Computed values

According to LDA, hexagonal gallium arsenide (P63/mmc) has a density of states within about 0.2 eV of the Fermi level of 0.428 states/eV per atom. According to r²SCAN, ScPtCo2 (P4/mmm) (at 10 GPa) has a density of states within about 0.2 eV of the Fermi level of 0.481 states/eV per atom, a mean Fermi velocity of 3.589 10⁵ m/s, a spin polarisation near the Fermi level of -79.85 % and a largest spin moment on one atom of 1.621 μB. At the HSE06 level, rhombohedral GaRh2Ba2 (R-3m) shows a density of states within about 0.2 eV of the Fermi level of 0.450 states/eV per atom. According to HSE06, tetragonal Sc2BaO2 (I4/mmm) has a density of states within about 0.2 eV of the Fermi level of 0.242 states/eV per atom, a shear modulus (Hill average) of 25.28 GPa, a Young's modulus (Hill average) of 63.07 GPa, an elastic constant C11 of 99.86 GPa, an elastic constant C12 of 15.68 GPa and an elastic constant C13 of 22.94 GPa. At the LDA level, tetragonal Ru2WSi (P4/mmm) shows a density of states within about 0.2 eV of the Fermi level of 0.569 states/eV per atom, a mean Fermi velocity of 5.375 10⁵ m/s, a shear modulus (Hill average) of 156.6 GPa, a Young's modulus (Hill average) of 404.8 GPa, an elastic constant C11 of 583.5 GPa and an elastic constant C12 of 147.3 GPa. According to PBEsol, cubic AlNb (Fd-3m) (at the lattice parameters of WAl) has a density of states within about 0.2 eV of the Fermi level of 0.789 states/eV per atom, a Drude plasma energy (mean over directions) of 5.469 eV and a resistivity times mean free path, ρλ (mean over directions) of 8.616 10⁻¹⁶ Ω m². At the r²SCAN level, Nb4W (I4/m) shows a density of states within about 0.2 eV of the Fermi level of 1.121 states/eV per atom. At the rev-vdW-DF2 level, orthorhombic Ru2MoW (Pmmm) shows a density of states within about 0.2 eV of the Fermi level of 1.070 states/eV per atom and a mean Fermi velocity of 4.858 10⁵ m/s. According to HSE06, hexagonal BiTiTe2 (P-6m2) has a density of states within about 0.2 eV of the Fermi level of 0.236 states/eV per atom, a spin polarisation near the Fermi level of 42.61 % and a largest spin moment on one atom of 0.776 μB. According to r2SCAN+rVV10, NbSnSSe3 (P3m1) has a density of states within about 0.2 eV of the Fermi level of 0.412 states/eV per atom. At the r2SCAN+D3(BJ) level, triclinic ZnK3F6 (P-1) (biaxial ε_∥ = -1.5%, (001) plane) (remark: doubtful: a missing or small moment may come from starting with too little spin, or none) shows a density of states within about 0.2 eV of the Fermi level of 0.997 states/eV per atom. According to PBEsol, hexagonal Ga2PdAgTi2 (P-6m2) has a density of states within about 0.2 eV of the Fermi level of 0.750 states/eV per atom, a shear modulus (Hill average) of 59.07 GPa, a Young's modulus (Hill average) of 155.7 GPa, an elastic constant C11 of 261.8 GPa, an elastic constant C12 of 115.0 GPa and an elastic constant C13 of 84.46 GPa. According to r2SCAN+SOC, tetragonal Zn2Au2La (I4/mmm) has a density of states within about 0.2 eV of the Fermi level of 0.571 states/eV per atom. According to SCAN, hexagonal Au2Pd3La (P6/mmm) has a density of states within about 0.2 eV of the Fermi level of 0.377 states/eV per atom. According to LDA, cubic SnPdSc (F-43m) (at the lattice parameters of ScNiSn) has a density of states within about 0.2 eV of the Fermi level of 0.897 states/eV per atom and a mean Fermi velocity of 3.396 10⁵ m/s. At the HSE06 level, LuCoPO (P4/nmm) (+0.75% biaxial strain in the (001) plane) shows a density of states within about 0.2 eV of the Fermi level of 0.138 states/eV per atom, a spin polarisation near the Fermi level of 32.65 %, a largest spin moment on one atom of 0.754 μB, an energy relative to the unstrained cell of 1.225 meV/atom and a mean in-plane stress, positive in tension of 1.964 GPa.